Compound & Method & Remark & E$_{diss}$ at 0 K [eV] \\
\hline
fragmentation of gaseous NHF2⁺ to NF2⁺ and a neutral H atom & ωB97M-V//ωB97X-D3(BJ) & not checked against measurements & 3.50 \\
breakup of the free diatomic anion CuO⁻ into Cu⁻ and a neutral oxygen atom & ωB97M-V//ωB97X-D3(BJ) & not checked against measurements; unsure, as CCSD(T) disagrees & 3.14 \\